DFT results

crystal  case  functional  remark  thermochemical threshold energy at 0 K [eV]
the gas-phase dissociative electron attachment e⁻ + c-C4H6F2 → C4H6F⁻ (SMILES F[C]1CCC1) + F  parent molecule: 1,1-difluorocyclobutane  CCSD(T)//ωB97X-D3(BJ)  not checked against measurements  4.84
fragmentation of an isolated Bi(SH)2 molecule into Bi(SH)⁻ and SH upon electron attachment  -  ωB97M-V//ωB97X-D3(BJ)  not checked against measurements  0.52
MoClBr⁻ formation by electron attachment to gas-phase MoCl2Br with loss of a neutral chlorine atom  -  B2GP-PLYP-D3(BJ)//ωB97X-D3(BJ)  not checked against measurements  1.52
gas-phase dissociative electron attachment e⁻ + Co(OMe)2 → Co(OMe) + OCH3⁻  -  ωB97M-V//ωB97X-D3(BJ)  not checked against measurements; a ground state's spin is unsure; spin-contaminated  2.32
CHClI⁻ formation by electron attachment to gas-phase CHClBrI with loss of a neutral bromine atom  -  CCSD(T)//ωB97X-D3(BJ)  not checked against measurements  0.79
gas-phase ion-pair formation e⁻ + tBuBr → tBu⁺ + Br⁻ + e⁻  parent molecule: tert-butyl bromide  B2GP-PLYP-D3(BJ)//ωB97X-D3(BJ)  not checked against measurements  6.37
the gas-phase dissociative ionization e⁻ + ZrClBr → ZrBr + Cl⁺ + 2 e⁻  -  r²SCAN-D4//ωB97X-D3(BJ)  not checked against measurements; a ground state's spin is unsure  18.30
gas-phase dissociative ionization e⁻ + NEtMe2 → NMe2⁺ + C2H5 + 2 e⁻  parent molecule: ethyldimethylamine  r²SCAN-D4//ωB97X-D3(BJ)  a ground state's spin is unsure; the ion is taken intact, though it has a lower isomer  11.46